Calculated properties

tetragonal Ba3In2O5F2 (I4/mmm, #139) by HSE -> least vertical distance from the electrons' band to the next, near its edge, in HSE06, up to 5 eV 1.06 eV
triclinic PtSi3P2 (P1, #1), carriers: electrons by HSE -> least vertical distance from the electrons' band to the next, near its edge, in HSE06, up to 5 eV 0.72 eV
double perovskite Ba2YBiO6 (Fm-3m, #225) by HSE -> least vertical distance from the electrons' band to the next, near its edge, in HSE06, up to 5 eV 2.34 eV
orthorhombic YInN2 (Pna2_1, #33) by HSE -> least vertical distance from the electrons' band to the next, near its edge, in HSE06, up to 5 eV 1.73 eV
foordite (tin niobate) by HSE -> least vertical distance from the electrons' band to the next, near its edge, in HSE06, up to 5 eV 0.16 eV
Ba3ZnSb2O9 (P63/mmc) by HSE -> least vertical distance from the electrons' band to the next, near its edge, in HSE06, up to 5 eV 0.77 eV
orthorhombic Y3SbO7 (Cmcm, #63) by HSE -> least vertical distance from the electrons' band to the next, near its edge, in HSE06, up to 5 eV 1.52 eV
AlSb3O6 (Cmc21) by HSE -> least vertical distance from the electrons' band to the next, near its edge, in HSE06, up to 5 eV 0.17 eV
monoclinic SrSiN2 (P2_1/c, #14) by HSE -> least vertical distance from the electrons' band to the next, near its edge, in HSE06, up to 5 eV 0.58 eV
corundum-type Mg4Ta2O9 by HSE -> least vertical distance from the electrons' band to the next, near its edge, in HSE06, up to 5 eV 0.22 eV
monoclinic Sm2HgO4 (C2/m, #12) by HSE (remark: without spin-orbit coupling) -> least vertical distance from the electrons' band to the next, near its edge, in HSE06, up to 5 eV 1.52 eV
luzonite-type In0.25Ga0.75N by HSE -> least vertical distance from the electrons' band to the next, near its edge, in HSE06, up to 5 eV 2.13 eV
orthorhombic Sr2Ta2O7 (strontium pyrotantalate) (Cmcm, #63) by HSE -> least vertical distance from the electrons' band to the next, near its edge, in HSE06, up to 5 eV 0.24 eV
CaFe2O4-type BaLa2O4 by HSE -> least vertical distance from the electrons' band to the next, near its edge, in HSE06, up to 5 eV 0.35 eV
CuGe12Si16P3 (P1), carriers: electrons by HSE -> least vertical distance from the electrons' band to the next, near its edge, in HSE06, up to 5 eV 0.20 eV
tetragonal Ca2YW2O8(AsO4) (I4_1/a, #88) by HSE -> least vertical distance from the electrons' band to the next, near its edge, in HSE06, up to 5 eV 0.00 eV